First-principles data

Within PET-OMat-S+D3(BJ) (machine-learned potential), ordered Sn0.25Si0.75C (P-43m, #215) is found to have a compression modulus of 188 GPa.
Within PET-OMat-S (machine-learned potential), Ge1 Ni5 Pt3 Si7 (Pm, #6) is found to have a compression modulus of 163 GPa.
Within PBEsol, In1 O4 Sc1 Zn1 (R3m, #160) is found to have a compression modulus of 161 GPa.
Within revPBE+D3(BJ), C1 Ca3 Te1 (Pm-3m, #221) is found to have a compression modulus of 52 GPa.
NiPtMn2 (I4/mmm) was studied in PBE (remark: not the ground state), where its compression modulus equals 151 GPa.
Mo2 Ta3 W1 (Amm2, #38) was studied in SevenNet-0 (machine-learned potential), where its compression modulus equals 230 GPa.
Within PBEsol, ordered Sn0.5GeSi1.5N4 (Pm, #6) is found to have a compression modulus of 172 GPa.
Within PET-OMAD-S (machine-learned potential), Mg3ZnSi4N8 (P1) is found to have a compression modulus of 178 GPa.
B3 Ga1 P1 Sb3 (R3m, #160) was studied in MACE-MPA-0 (machine-learned potential), where its compression modulus equals 97 GPa.
Cl8 Li6 Mn1 (Fm-3m, #225) was studied in PBE, where its compression modulus equals 27 GPa.
SnGeSi6O16 (C2) was studied in SevenNet-0 (machine-learned potential), where its compression modulus equals 14 GPa.
ordered Al0.25In0.75P (P-43m, #215) was studied in PET-OMat-S (machine-learned potential), where its compression modulus equals 65 GPa.
As1 La1 Mn1 (P4/nmm, #129) was studied in SevenNet-0 (machine-learned potential), where its compression modulus equals 50 GPa.
C2 Cr1 Mo3 N2 (P-6m2, #187) was studied in SevenNet-l3i5 (machine-learned potential), where its compression modulus equals 357 GPa.
Within PET-OMAD-S (machine-learned potential), C4 Ta3 Zr1 (Pm-3m, #221) is found to have a compression modulus of 283 GPa.
ordered Sb2Se0.5S1.5Te (Pm, #6) was studied in PET-OMat-S+D3(BJ) (machine-learned potential), where its compression modulus equals 30 GPa.
Within PBE, WGeSi (Cmcm) is found to have a compression modulus of 195 GPa.
Ga2 Pt9 Sn1 (P-3m1, #164) was studied in PET-OMat-S (machine-learned potential), where its compression modulus equals 200 GPa.
Within PBEsol, C6 Ti5 V1 (C2/m, #12) is found to have a compression modulus of 276 GPa.
C5 Mo3 N1 Nb3 (P31m, #157) was studied in PBEsol, where its compression modulus equals 292 GPa.
Within PBE, ordered ZnS0.25Se0.25Te0.5 (Amm2, #38) is found to have a compression modulus of 51 GPa.
Pt1 S2 Se2 Sn1 (Imm2, #44) was studied in PBE, where its compression modulus equals 38 GPa.
Mo3FeCo2B3 (Amm2) was studied in MACE-MPA-0 (machine-learned potential), where its compression modulus equals 312 GPa.
Within SevenNet-l3i5 (machine-learned potential), Ca2 Mg1 Pd1 Pt1 (Imm2, #44) is found to have a compression modulus of 65 GPa.